BO3V (P-1); PBE; calculated min. direct gap 0.40 eV
O3Sm2 (R-3c); r2SCAN (remark: 4f moments left out); total magnetic moment per atom 0.00 μB/atom
TiCrSi (P4/nmm); r2SCAN; ΔE_f -0.53 eV/atom
BIr3Tm (Pm-3m); PBE (remark: 4f levels left out); calculated band-gap energy 0.00 eV
ordered Cd0.25Zn0.75Se (P-43m); r2SCAN; total magnetic moment per atom 0.00 μB/atom
Cl2Zr (P-3m1); r2SCAN+D4; total magnetic moment per atom 0.00 μB/atom
BaCsTe3Tl (Cmcm); PBE; calculated min. direct gap 0.34 eV
Fe2Na3O5 (P1); r2SCAN+U; volume 10.7 Å3/atom
K2Co(HPO3)2·2H2O (C2/m); r2SCAN; total magnetic moment per atom 0.00 μB/atom
GeMnNi (F-43m); PBEsol; ΔE_f -0.11 eV/atom
WMn3B4 (Cm); r2SCAN; maximum atomic magnetic moment μ_max 2.52 Bohr magnetons; μ_0M_s 1.15 T; Fermi-level spin polarization magnitude 20 %; energetic preference for ferromagnetism over the lowest-lying alternative ordering 65 meV per magnetic atom
Cl7NaPdTi (C2/m); r2SCAN+U; total magnetic moment per atom 0.00 μB/atom
B3C2Rh3Y2 (P4/nmm); r2SCAN+rVV10; total magnetic moment per atom 0.00 μB/atom
Te4Ti3 (P-3m1); r2SCAN+D4; calculated band-gap energy 0.00 eV
SrCd2TeO6 (P21); r2SCAN+rVV10; total magnetic moment per atom 0.00 μB/atom
Al6Gd2RhSi4 (R-3m); r2SCAN; ΔE_f -0.52 eV/atom